clean Mo(110) vs. amorphous SiO2 with 4.1 OH/nm², initial uptake of tricarbonyl(trimethylenemethane)ruthenium with no inhibitor, precursor at 10 Pa / transition-state theory on r2SCAN+rVV10 (no better than guessing on published processes) (remark: this method missed its lab check on sticking probabilities; first steps on ideal surfaces, not a film's selectivity; one patch of a glass that a learned potential made; the reference surface relaxed to a lower form; the slab has a lower form; this approach missed its lab check on selectivity; uptake on Mo(110) may be too high) / log10 of the uptake rate on Mo(110) over that on SiO2 (150 °C) 7.6